Simulation summary

formula, space group, case, theory, remark, theoretical E_gap [eV]
Zr2WAl2 intermetallic, P4/mbm, -, HSE12s, -, 0.0
AgAlSiSe4, I-4, -, DSH+SOC, -, 3.4
LiBC4N4, P-43m, -, AM05, -, 6.4
SrPtCl6, R-3m, -, rVV10, -, 1.3
Mg4SSe3, Pmn21, -, DD-RSH-CAM, -, 4.5
TaW5Mo, Fmm2, -, r2SCAN+SOC, -, 0.0
C4H12Ag2N4O8Pt, P21/c, at 1 GPa, rVV10, -, 0.9
lead bismuth sulfide Pb2Bi2S5, P-3m1, P-3m1 order with 29% unlike pairs, PBE0, -, 1.8
Y2Pt2In intermetallic, P4/mbm, -1.5% biaxial strain in the (001) plane, DFT-HSE06, -, 0.0
NaHSe, Cc, -, DFT-HSE06, -, 3.6
Zr2MoAg intermetallic, P4/mmm, -, DFT-HSE06, -, 0.0
CoRuAg16 intermetallic, C2/m, -, DFT-HSE06, -, 0.0
Ga2In2B4AsP7, P1, P1 order with 17% unlike pairs, GW (G₀W₀@HSE06), doubtful: a label or description may not fit the structure that was computed, 1.1
zirconium titanium nitride ZrTiN2, C2/m, -, DFT-PBEsol, -, 0.0
Cu2CdSiSe3Te, Cm, -, MS2, -, 0.7
Sc3GaO, C2/c, -, HISS, -, 0.0